{"compound": "alpha-magnesium antimonide", "system": "(0001)-plane biaxial strain: +3%", "experiment": "unstrained Mg3Sb2 (P-3m1): band gap = 0.8 eV", "method": "LAK", "calculated bandgap [eV]": 0.19}
{"compound": "zinc-blende boron phosphide", "space_group": "F-43m, cubic", "system": "-4.5% biaxial strain in (111), no Poisson relaxation", "experiment": "unstrained BP (F-43m): band gap = 2.0 eV (298 K)", "method": "DFT (PBEsol)", "calculated bandgap [eV]": 0.61}
{"compound": "β-silicon nitride", "space_group": "P63/m, hexagonal", "system": "input structure in space group P63/m", "experiment": "Si3N4 (amorphous): band gap = 5.0 eV (298 K)", "method": "HSE06+D3(BJ)", "calculated bandgap [eV]": 5.78}
{"compound": "zinc-blende aluminum phosphide", "experiment": "band gap = 2.45 eV (300 K, indirect)", "method": "HSE06+D3(BJ)", "calculated bandgap [eV]": 2.30}